First-principles data

DFT (r2SCAN) predicts that interstitial C at the coincidence interface of tetragonal MoSi2(110) with bcc Ta(110) (most stable site, one solute atom per 1.06 nm², matched at 3:7 surface cells, rotated by 24.7°, Ta strained by 1.4% and -3.1%) (remark: an idealized interface, with no sites tried inside the Ta) has a distance from the C solute to the nearest Ta atom of 2.03 Å, a distance from the C solute to the nearest Mo atom of 2.54 Å, a Bader charge of the C solute of -1.83 e and a V_Vor(C solute) of 10.7 Å^3.

DFT (r2SCAN) predicts that interstitial C at the coincidence interface of C54 TiSi2(001) with bcc Ta(110) (most stable site, one solute atom per 1.18 nm², matched at 6:15 surface cells, rotated by 10.7°, Ta strained by 1.6% and 0.2%, with a the shortest axis and c the longest) (remark: an idealized interface, with no sites tried inside the Ta) has a distance from the C solute to the nearest Ta atom of 2.05 Å, a distance from the C solute to the nearest Ti atom of 2.27 Å, a Bader charge of the C solute of -1.99 e and a V_Vor(C solute) of 10.1 Å^3.